Calculated properties

Formula  System  Method  Remark  Result
SiO$_{2}$(101) surface in the α-cristobalite phase with a silanol number of 4.9 OH/nm² (single silanols)  etch step (*O)3Si(SH) + HF(g) → (*O)2SiF(SH) + *OH (HF breaking the Si-O back bond), A$_{cell}$ = 1.63 nm²  HSE06-D3(BJ)//r2SCAN+rVV10  not checked against measurements  initial-state adsorption energy E$_{ad}$ (negative for binding) -0.53 eV; ΔE$_{rxn}$ from isolated reactants to product 0.64 eV; reaction energy at the most favourable site found (product relative to separated reactants) -0.30 eV
Si(100)(2×1)-H, one H atop each dimer atom  etch step (*Si)2(*SiH)SiH + NH3(g) → (*Si)2SiH(NH2) + *SiH2 (NH3 breaking the Si-Si dimer bond), 1.18 nm² slab cell  HSE06-D3(BJ)//r2SCAN+rVV10  not checked against measurements  binding energy of the reactant on the surface before reaction (negative if bound) -0.21 eV; reaction energy referenced to the separated reactants -0.31 eV